Computed values

| formula | space group | functional | remark | formation energy per atom [eV per atom] |
|---|---|---|---|---|
| NbBSe | R-3m | RPA@r²SCAN | - | -0.90 |
| AgIn5 | P4/mmm | OFR2 | doubtful: it includes the strain energy of another functional's geometry | 0.01 |
| Y4PtTe3 | Cmmm | OFR2 | doubtful: it includes the strain energy of another functional's geometry | -1.42 |
| Cu3PtZn | C2/c | PET-OMat-S (machine-learned potential) | - | -0.19 |